compound & method & remark & workfunction of the detached gate metal [eV] & work of separation W$_{sep}$ without relaxation [J/m²] \\
\hline
a-HfO$_2$–Mo$_3$Hf interface & r²SCAN & a learned potential made the glass & 3.72 & 3.37 \\
a-Al$_2$O$_3$–Au$_3$Ir interface & r²SCAN & a learned potential made the glass & 5.11 & 0.463 \\
NbRh on amorphous HfO2 & r²SCAN & a learned potential made the glass & 4.05 & 2.71 \\
a-ZrO$_2$–MoTa interface & r²SCAN & a learned potential made the glass & 4.08 & 3.24 \\
a-Al$_2$O$_3$–AlLu interface & r²SCAN & a learned potential made the glass & 3.06 & 2.75 \\